Computed values

InAs (indium arsenide) in F$\bar{4}$3m, under uniaxial tension along [221], all other stress components relaxed by GGA-PBEsol -> σ$_{true}$ at 15% tensile strain 8.75 GPa, σ$_{true}$ at 17.5% tensile strain 9.28 GPa, σ$_{true}$ at 18.8% tensile strain 9.28 GPa, σ$_{true}$ at 19.5% tensile strain 9.27 GPa, σ$_{true}$ at 20% tensile strain 9.21 GPa, σ$_{true}$ at 20.6% tensile strain 9.14 GPa
W in Im-3m, ordered alloy with Ni on 1 of 16 W sites, neutral W15Ni cell of symmetry Pm-3m, in tension along [100], other stresses relaxed by GGA-PBEsol -> σ$_{true}$ at 1% tensile strain 3.52 GPa, σ$_{true}$ at 2.5% tensile strain 8.36 GPa, σ$_{true}$ at 5% tensile strain 15.2 GPa, σ$_{true}$ at 7.5% tensile strain 20.6 GPa, σ$_{true}$ at 10% tensile strain 23.2 GPa, σ$_{true}$ at 12.5% tensile strain 23.6 GPa
Cu (copper) in Fm$\bar{3}$m, ordered alloy with niobium at a site fraction x = 1/16 on the copper sublattice, neutral Im-3m Cu$_{15}$Nb cell, [110] uniaxial tensile loading, all other stresses relaxed to zero by GGA-PBEsol -> σ$_{true}$ at 1% tensile strain 1.27 GPa, σ$_{true}$ at 2.5% tensile strain 2.74 GPa, σ$_{true}$ at 5% tensile strain 4.11 GPa, σ$_{true}$ at 6.2% tensile strain 4.37 GPa, σ$_{true}$ at 6.8% tensile strain 4.42 GPa, σ$_{true}$ at 7.5% tensile strain 4.35 GPa
Ru (ruthenium) in P6$_{3}$/mmc, under uniaxial tension along [2$\bar{1}$$\bar{1}$3], all other stress components relaxed by r2SCAN meta-GGA -> σ$_{true}$ at 1% tensile strain 5.11 GPa, σ$_{true}$ at 2.5% tensile strain 12.1 GPa, σ$_{true}$ at 5% tensile strain 21.8 GPa